Calculated properties

According to hybrid DFT (HSE06), a vacant calcium site in cubic dicalcium germanide has an E(3+/2+) - E_VBM of 0.13 eV, an E_CBM - E(3+/2+) of 0.90 eV and an E(2+/0) - E_VBM of 0.34 eV. At the hybrid DFT (HSE06) level, Rh on Sr's site in Sr2RhTaO6 [I4/m] shows an E(0/−) - E_VBM of 2.02 eV, an E_CBM - E(0/−) of 1.00 eV, an E(−/2−) - E_VBM of 2.90 eV and an E_CBM - E(−/2−) of 0.12 eV.